Mo2N(100) [I4_1/amd]/ZnS(110) [F-43m] by r2SCAN+rVV10 (remark: this method failed a lab check: work of separation) → interface separation energy 1.35 J/m²
P-3m1 MgAl2C2(10-11) on F-43m AlAs(110) by r2SCAN+rVV10 → interface separation energy 0.746 J/m², d_min (film–substrate) 2.05 angstrom, interface dipole potential step ΔV -1.41 eV
WC(10-10) [P-6m2]/WSi2(001) [I4/mmm] by r2SCAN+rVV10 → interface separation energy 3.63 J/m², d_min (film–substrate) 1.83 angstrom, contact potential difference Φ(WC) − Φ(WSi2) 0.836 eV
HfSiS(001) [P4/nmm]/ZnSnP2(100) [I-42d] by r2SCAN+rVV10 (remark: this method failed a lab check: work of separation) → interface separation energy 0.202 J/m²
Mo3Ga(111) [Pm-3n]/Ba4Ta2O9(0001) [P6_3/m] by r2SCAN+rVV10 (remark: this method failed a lab check: work of separation) → interface separation energy 1.32 J/m²
P6/mmm SrPd5(0001) on Fm-3m La(111) by r2SCAN+rVV10 → interface separation energy 4.09 J/m², d_min (film–substrate) 2.64 angstrom, contact potential difference Φ(SrPd5) − Φ(La) 1.67 eV
InN(11-20) [P6_3mc]/RuP2(101) [Pnnm] by r2SCAN+rVV10 → interface separation energy 2.65 J/m², d_min (film–substrate) 1.74 angstrom, interface dipole potential step ΔV -0.737 eV
PdCoO2(0001) [R-3m]/InVO4(001) [Cmcm] by r2SCAN+rVV10 (remark: this method failed a lab check: work of separation) → interface separation energy 2.03 J/m²
NaTmS2(10-11) [R-3m]/BaSi2O5(100) [Pnma], lattice match 2 by r2SCAN+rVV10 → interface separation energy 0.544 J/m², d_min (film–substrate) 2.36 angstrom, interface dipole potential step ΔV 1.19 eV
Ca(001) on Sc2O3(110) (bixbyite structure) by r2SCAN+rVV10 (remark: this method failed a lab check: a work of adhesion's change between two substrates) → work of interfacial separation per unit area 1.19 J/m², work of adhesion Wad (at most 2γ_metal) 1.10 J/m², contact angle (CA) 0 degrees
P63/m Ba4Ta2O9(10-10) on P-43m Cu3TaTe4(110) by r2SCAN+rVV10 → interface separation energy 0.574 J/m², d_min (film–substrate) 1.87 angstrom, interface dipole potential step ΔV -1.87 eV
Ge(111) [Fd-3m]/CaF2(111) [Fm-3m] by r2SCAN+rVV10 → interface separation energy 0.353 J/m², d_min (film–substrate) 3.31 angstrom, interface dipole potential step ΔV 0.303 eV
NaCl(100) [Fm-3m]/BaWO4(001) [I4_1/a] by r2SCAN+rVV10 → interface separation energy 0.615 J/m², d_min (film–substrate) 2.29 angstrom, interface dipole potential step ΔV -0.313 eV
AlN(10-10) [P6_3mc]/PbBrF(001) [P4/nmm] by r2SCAN+rVV10 → interface separation energy 0.564 J/m², d_min (film–substrate) 2.40 angstrom, interface dipole potential step ΔV -0.274 eV
V3Si(110) [Pm-3n]/NbIr3(110) [Pm-3m] by r2SCAN+rVV10 → interface separation energy 7.02 J/m², d_min (film–substrate) 2.38 angstrom, contact potential difference Φ(V3Si) − Φ(NbIr3) -0.773 eV
Na(100) [Im-3m]/NbO(100) [Pm-3m] by r2SCAN+rVV10 → interface separation energy 1.27 J/m², d_min (film–substrate) 2.46 angstrom, contact potential difference Φ(Na) − Φ(NbO) -0.385 eV
Cu3NbS4(110) [P-43m]/BaTiO3(11-20) [R3m] by r2SCAN+rVV10 → interface separation energy 0.934 J/m², d_min (film–substrate) 1.92 angstrom, interface dipole potential step ΔV 2.19 eV
Ba2ZrS4(001) [I4/mmm]/Ag2SiO3(001) [P2_12_12_1] by r2SCAN+rVV10 → interface separation energy 1.35 J/m², d_min (film–substrate) 2.32 angstrom, interface dipole potential step ΔV -1.42 eV
SiO2(01-11) [P3_221]/CsPbF3(110) [Pm-3m] by r2SCAN+rVV10 → interface separation energy 1.03 J/m², d_min (film–substrate) 1.61 angstrom, interface dipole potential step ΔV 0.538 eV
WN(10-12) [P-6m2]/GdInO3(10-10) [P6_3cm] by r2SCAN+rVV10 (remark: this method failed a lab check: work of separation) → interface separation energy 2.85 J/m²
TlAgTe(001) [Pnma]/MgS(100) [Fm-3m] by r2SCAN+rVV10 → interface separation energy 0.353 J/m², d_min (film–substrate) 2.72 angstrom, interface dipole potential step ΔV 0.230 eV
WSe2(0001) [P6_3/mmc]/RbGeI3(110) [Pm-3m] by r2SCAN+rVV10 → interface separation energy 0.157 J/m², d_min (film–substrate) 3.65 angstrom, interface dipole potential step ΔV 0.0806 eV
ScNiBi(110) [F-43m]/PrN(100) [Fm-3m] by r2SCAN+rVV10 → interface separation energy 1.25 J/m², d_min (film–substrate) 1.89 angstrom, interface dipole potential step ΔV 1.29 eV
TaMoN(001) [P4/nmm]/PtSi(100) [Pnma] by r2SCAN+rVV10 → interface separation energy 2.28 J/m², d_min (film–substrate) 1.87 angstrom, contact potential difference Φ(TaMoN) − Φ(PtSi) -2.43 eV